Calculated properties

r2SCAN+rVV10 gives the etch step (*O)3SiH + HCl(g) → (*O)3SiCl + H2(g) (HCl replacing H) on (101) surface of α-cristobalite SiO$_2$ with a single-silanol density of 4.9 nm⁻² (cell area 1.63 nm²) a highest occupied level of the slab (before the step, relative to vacuum) of -8.08 eV, a lowest unoccupied level of the slab (before the step, relative to vacuum) of -1.38 eV and a change in the cell's outward dipole (at the transition state, from the surface before the step) of -0.38 e Å. r2SCAN+rVV10 predicts that the etch step (*Si)(*SiH)2SiH + HF(g) + NH3(g) → (*Si)(*SiH)2SiF + H2(g) + NH3(g) (HF replacing H, with NH3 as the proton's relay) on (110)-oriented silicon in which every top surface atom carries one H atom (cell area 1.25 nm²) (remark: its k-points omit Γ, so the gap may be too wide) has a highest occupied level of the slab (before the step, relative to vacuum) of -5.31 eV, a lowest unoccupied level of the slab (before the step, relative to vacuum) of -3.23 eV and a highest occupied level of the slab (after the step, with any gaseous product gone, relative to vacuum) of -5.45 eV.